When H interstitial in amorphous In-Ga-Zn-O (In:Ga:Zn = 1:3:2) (average over sites) is calculated with HSE06 (remark: a learned potential made the glass; not checked against measurements; the RPA puts such levels lower in energy), the depth of the (+1/-1) level below the conduction band edge with only the hydride included in charge state -1 is -0.59 eV.
When oxygen vacancy (V_O) in amorphous InGaZnO4 quenched at 270 K/ps (structure 1, 168 atoms per cell) is calculated with HSE06 (relaxed in HSE06) (remark: a learned potential made the glass; not checked against measurements; the RPA puts such levels lower in energy; corrected for the glass's own relaxation), the CTL (+2/0) depth from the CBM, most stable site at each charge is -0.17 eV.
We ran DD-PBE0 on N on O's site in amorphous In-Zn oxide (In:Zn = 1:1) (mean over sites) (remark: a learned potential made the glass; not checked against measurements, and a related check on crystals missed; a single hole may be bound too weakly) and found that its (+/0) defect level below the bottom of the conduction band is 0.77 eV, its (0/-) defect level below the bottom of the conduction band is 0.78 eV, its (+/0) defect level above the top of the valence band is 1.86 eV and its (0/-) defect level above the top of the valence band is 1.85 eV.
We ran HISS on nitrogen substituting for oxygen in amorphous indium gallium oxide with In:Ga = 2:1 (O site, first coordination shell in the undefected structure: 2 Ga (1.87, 1.92 Å) + 1 In (2.24 Å)) (remark: a learned potential made the glass; not checked against measurements, and a related check on crystals missed; one site in one model; may include the glass's own relaxation) and found that its (+/-) defect level below the bottom of the conduction band is 0.72 eV and its (+/-) defect level above the top of the valence band is 2.68 eV.